DFT results

Task: estimate the r²SCAN+rVV10 result for substitutional defect Hf_Te in an unsupported 2H-MoTe2 sheet one monolayer thick.
Answer: charge state with the lowest formation energy at midgap E_F 0.00 e

Task: estimate the HSE06 result for As_P in free-standing monolayer phosphorene.
Answer: charge state with the lowest formation energy at midgap E_F 0.00 e and only stable charge state 0.00 e

Q: What does HSE06 give for free-standing Janus MoSSe ML (2H) containing Mo at one S site?
A: The charge state with the lowest formation energy at midgap E_F is 0.00 e, the highest thermodynamically stable charge state is 1 e and the smallest stable q (signed) is -1 e.

Task: estimate the HSE06 result for O adatom on a freestanding 1T-phase PtS2 monolayer.
Answer: charge state with the lowest formation energy at midgap E_F 0.00 e and only stable charge state 0.00 e

Task: estimate the r²SCAN+rVV10 result for free-standing Janus WSSe ML (2H) containing Cl at one S site.
Answer: charge state with the lowest formation energy at midgap E_F 1 e

Q: What does HSE06 give for Ge on Ga's site in free-standing monolayer GaTe?
A: The charge state with the lowest formation energy at midgap E_F is 1 e, the highest thermodynamically stable charge state is 1 e and the smallest stable q (signed) is -1 e.

Q: What does dielectric-dependent range-separated hybrid r²SCAN give for S site substituted by NH in free-standing 2D 1T-HfS2?
A: The charge state with the lowest formation energy at midgap E_F is 0.00 e and the only stable charge state is 0.00 e.

Q: What does dielectric-dependent range-separated hybrid r²SCAN give for Nb on S's site in free-standing monolayer 2H-MoS2?
A: The charge state with the lowest formation energy at midgap E_F is 0.00 e, the highest thermodynamically stable charge state is 1 e and the smallest stable q (signed) is -1 e.

Task: estimate the dielectric-dependent range-separated hybrid r²SCAN result for substitutional In on the Sn site in freestanding 1T-SnS2 monolayer.
Answer: charge state with the lowest formation energy at midgap E_F -1 e, highest thermodynamically stable charge state 1 e and smallest stable q (signed) -1 e

Q: What does rev-vdW-DF2 give for O on As's site in free-standing monolayer arsenene (buckled honeycomb)?
A: The charge state with the lowest formation energy at midgap E_F is 0.00 e.

Q: What does rev-vdW-DF2 give for substitutional defect Cr_W in an unsupported 2H-WSe2 sheet one monolayer thick?
A: The charge state with the lowest formation energy at midgap E_F is 0.00 e.

Task: estimate the rev-vdW-DF2 result for a vacancy of Se beside a vacancy of Se in free-standing monolayer PdSe2 (pentagonal).
Answer: charge state with the lowest formation energy at midgap E_F 0.00 e

Q: What does rev-vdW-DF2 give for N on S's site in free-standing monolayer SnS (puckered)?
A: The charge state with the lowest formation energy at midgap E_F is -1 e.

Q: What does r²SCAN+rVV10 give for free-standing ML WSi2N4 with O incorporated on an interior N lattice site?
A: The charge state with the lowest formation energy at midgap E_F is 1 e.

Task: estimate the r²SCAN+rVV10 result for substitutional defect Ta_W in an unsupported 2H-WS2 sheet one monolayer thick.
Answer: charge state with the lowest formation energy at midgap E_F -1 e

Task: estimate the HSE06 result for Ti adsorbed on free-standing single-layer SnO (remark: a further charge may be stable).
Answer: charge state with the lowest formation energy at midgap E_F 1 e, highest thermodynamically stable charge state 2 e and smallest stable q (signed) 0.00 e

Task: estimate the r²SCAN+rVV10 result for substitutional Hf on the Se site in freestanding 1T-HfSe2 monolayer (remark: a further charge may be stable).
Answer: charge state with the lowest formation energy at midgap E_F 1 e

Q: What does HSE06 give for ZrNCl (β form, freestanding monolayer) with O in place of one Cl atom (remark: a charge is only barely stable)?
A: The charge state with the lowest formation energy at midgap E_F is -1 e, the highest thermodynamically stable charge state is 2 e and the smallest stable q (signed) is -1 e.

Q: What does dielectric-dependent range-separated hybrid r²SCAN give for the V_Mo–Vac_Se defect complex in free-standing monolayer 2H-MoSe2?
A: The charge state with the lowest formation energy at midgap E_F is -1 e, the highest thermodynamically stable charge state is 1 e and the smallest stable q (signed) is -1 e.

Q: What does rev-vdW-DF2 give for a single Ti atom adsorbed on a free-standing buckled antimonene monolayer?
A: The charge state with the lowest formation energy at midgap E_F is 0.00 e.

Task: estimate the rev-vdW-DF2 result for Ga substitutional at the In site of freestanding single-layer InSe.
Answer: charge state with the lowest formation energy at midgap E_F 0.00 e

Task: estimate the HSE06 result for sulfur vacancy in free-standing single-layer 1T-ZrS2.
Answer: charge state with the lowest formation energy at midgap E_F 2 e, highest thermodynamically stable charge state 2 e and smallest stable q (signed) 0.00 e

Task: estimate the dielectric-dependent range-separated hybrid r²SCAN result for rhenium on the boron site in freestanding monolayer h-BN.
Answer: charge state with the lowest formation energy at midgap E_F 0.00 e, highest thermodynamically stable charge state 1 e and smallest stable q (signed) -1 e

Q: What does rev-vdW-DF2 give for Ti vacancy in freestanding monolayer TiS3?
A: The charge state with the lowest formation energy at midgap E_F is 0.00 e.